DFT results

α-Al$_{2}$O$_{3}$, ($\mathrm{V_{Al}}$–$\mathrm{Zn_{Al}}$) defect complex, charge -1, spin 3/2, about C1 symmetry, nucleus: O with 4 Al at 1.86 to 2.07 Å, 2.28 Å from the atom with the most spin by HSE06 (remark: the ground state is unsure) => isotropic ¹⁷O HFCC -11.3 MHz, ¹⁷O anisotropic hfi parameter (A∥ − a)/2 -8.20 MHz, nuclear quadrupole coupling constant of ¹⁷O 3.39 MHz, EFG asymmetry parameter η 0.70, Voronoi atomic spin population ρ 0.141 electrons, integrated s spin density inside the atomic PAW sphere 0.005 electrons
monoclinic HfO$_{2}$, ($\mathrm{Ta_{Hf}}$–$\mathrm{Sc_{Hf}}$) defect complex, charge -1, spin 1/2, about C1 symmetry, nucleus: O with 1 Hf at 2.01 Å, 1 Ta at 2.02 Å and 1 Sc at 2.15 Å, 2.02 Å from the atom with the most spin by HSE06 => isotropic ¹⁷O HFCC 4.69 MHz, ¹⁷O anisotropic hfi parameter (A∥ − a)/2 -3.80 MHz, nuclear quadrupole coupling constant of ¹⁷O -1.64 MHz, EFG asymmetry parameter η 0.76, Voronoi atomic spin population ρ 0.039 electrons, integrated s spin density inside the atomic PAW sphere -0.001 electrons
monoclinic ZrO$_{2}$, ($\mathrm{O_{i}}$–$\mathrm{Ti_{Zr}}$) defect complex, charge +1, spin 1/2, about C1 symmetry, nucleus: O with 3 Zr at 2.05 to 2.15 Å and 1 O at 2.36 Å, 2.36 Å from the atom with the most spin by PBEsol on HSE06 geometries => isotropic ¹⁷O HFCC -15.2 MHz, ¹⁷O anisotropic hfi parameter (A∥ − a)/2 -15.1 MHz, nuclear quadrupole coupling constant of ¹⁷O 0.93 MHz, Voronoi atomic spin population ρ 0.094 electrons